{"compound": "disodium oxide", "space_group": "Fd3̄m", "method": "PBEsol", "calculated band gap Eg [eV]": 1.27}
{"compound": "Ge₂PbS₃", "space_group": "P3̄m1", "method": "PET-OMAD-S (machine-learned potential)", "G_Hill [GPa]": 35.30, "polycrystalline Young's modulus (Hill) [GPa]": 89.48, "C11 [GPa]": 106.3, "C12 [GPa]": 29.53, "C13 [GPa]": 52.43, "C33 [GPa]": 96.82}
{"compound": "Ga₈N₂AsP₃Sb₂", "space_group": "C2", "method": "SevenNet-0 (machine-learned potential)", "E_f [eV/atom]": -0.15}
{"compound": "Ti₃STe₅", "space_group": "P3m1", "method": "r²SCAN+D3(BJ)", "V/N [Å^3/atom]": 25.8}
{"compound": "MgAu2Ga", "space_group": "Fm-3m", "system": "+1.6% biaxial strain in the (001) plane", "method": "mBEEF", "density of states N(E) averaged over approximately EF ± 0.2 eV [states/eV per atom]": 0.258, "average Fermi velocity [10⁵ m/s]": 12.07}
{"compound": "Li₂MnTeO₆", "space_group": "R3", "system": "spiral magnetic structure, 120° turn angle", "method": "HSE06", "maximum local spin moment [Bohr magnetons]": 2.928, "E − E(FM start) [meV per Mn atom]": 7.064}
{"compound": "Ba2Au4InSi3", "space_group": "P-4m2", "method": "HSE06", "V/N [Å^3/atom]": 22.4}
{"compound": "iridium tetrafluoride", "space_group": "Fdd2", "system": "P = 5 GPa", "method": "PBEsol", "density of states N(E) averaged over approximately EF ± 0.2 eV [states/eV per atom]": 0.632, "spin polarisation in the vicinity of the Fermi level [%]": -93.92}
{"compound": "titanium niobium boride TiNb₅B₃", "space_group": "R3", "method": "PBEsol", "E_f [eV/atom]": -0.29}
{"compound": "tantalum iron phosphide TaFeP", "space_group": "Pnma", "method": "r²SCAN", "cell parameter a [Å]": 6.085, "lattice parameter b [Å]": 3.569, "c [Å]": 6.882, "density [g/cm3]": 11.90, "average distance from each atom to its closest neighbor [Å]": 2.345}
{"compound": "HgSb2SeSCl2", "space_group": "Cm", "system": "+2% biaxial strain in the (100) plane", "method": "r²SCAN", "elastic strain energy [meV/atom]": 1.958, "mean in-plane stress σ∥ (positive = tensile) [GPa]": 0.590}
{"compound": "Hg3PbTe4", "space_group": "P-43m", "method": "WC", "directional harmonic mean hole mass ⟨1/mh*⟩⁻¹ [m0]": 0.955}